Computed values

compound & space group & case & method & remark & result \\
\hline
interstitial H close to the a-SiO₂/(010)-oriented β-Ga₂O₃ interface & - & 0.0 Å into the β-Ga2O3 from interface 2, bonded to 1 O at charge +1, bonded to 1 Ga at charge -1 & HSE06 hybrid DFT & one site in one model; one charge is only metastable; the H stays a proton, with its electrons on the stack's own atoms; this method missed its lab check; includes rebonding & ΔQ = (Σ mi ΔR_i²)^½ between charge states 0 and -1 5.6 amu^½ Å \\
CH2CHCH adsorbed on Ni-terminated δ-Ni2Si(100) (axes b < a < c) precovered with 15.3 Si per nm² & - & 1.05 nm² cell & rev-vdW-DF2 & this method missed its lab check on clean surfaces; the surface itself rearranges & energy of formation from CH₄(g) and H₂(g) 2.34 eV; coverage-induced change in adsorption energy from the clean surface (positive if weaker) -0.50 eV \\
gaseous WO2Cl2 & - & name: dichlorodioxotungsten & G0W0@ωB97X-D3(BJ)//ωB97X-D3(BJ) & not checked against measurements & ionization energy of occupied level 1, counted from the highest, degenerate levels grouped 12.0 eV; ionization energy of occupied level 2, counted from the highest, degenerate levels grouped 12.5 eV; ionization energy of occupied level 3, counted from the highest, degenerate levels grouped 12.9 eV; ionization energy of occupied level 4, counted from the highest, degenerate levels grouped 13.0 eV; ionization energy of occupied level 5, counted from the highest, degenerate levels grouped 13.4 eV; ionization energy of occupied level 6, counted from the highest, degenerate levels grouped 14.3 eV \\
aqueous cleavage of the Ge-Si bond of Ge(OH)2-Si on an edge of a ten-atom cage cut from silicon and capped with H, as on a (100) face, with Si elsewhere (a cluster model of SiGe) by F⁻ & - & plus 3 explicit H2O, etchant conc. 1 M, proceeding associatively & LC-ωPBE-D3(BJ)/SMD//B3LYP-D4 & this method missed its lab check; no saddle was found, so a constrained structure stands in for it & relative free energy of TS2 at 25 °C (Ge-Si cleavage, separated reactants taken as zero) 122.1 kJ/mol \\
clean GaAs(111)B-2×2 & - & reaction SiH4(g) → SiH3* + H* (dissociative adsorption) at two atoms of one trimer (bare As and bare As), 1.66 nm² cell & RPBE//r2SCAN+rVV10 & not checked against measurements & precursor-state adsorption energy before reaction (negative = bound) 0.14 eV \\
NbC & Fm-3m & Rh migration by the vacancy mechanism, on C's site, paired with a vacancy of C & r2SCAN meta-GGA & not checked against measurements & vacancy–solute binding energy, positive for attraction -0.01 eV \\
amorphous gallium-zinc oxide (2:1 Ga:Zn) & - & Ga atom (bonded to 4 O; to 5 O without the defect; 2.18 Å from the defect) at an O vacancy holding one H (charge +1; as H on metal; the missing O was bonded to 2 Ga and 2 Zn; nearest metals Ga at 1.7 Å, Ga at 2.2 Å, Zn at 2.5 Å, Zn at 2.5 Å and Zn at 2.9 Å) & r2SCAN meta-GGA & such values missed their lab check; a learned potential made the glass & nuclear quadrupole coupling constant C_Q of ⁷¹Ga 31.0 MHz; EFG asymmetry parameter η 0.43 \\
HOCl + SiH(SiH₃)(OSiH₃)₂ → HCl + Si(OH)(SiH₃)(OSiH₃)₂ (in water) & - & 1 mol dm⁻³ in pure water, undissociated forms, no explicit solvent & PBE0-D3(BJ)/SMD//B3LYP-D4 & checked against only a few measurements & Gibbs free energy change for the reaction at 25 °C -358.4 kJ/mol \\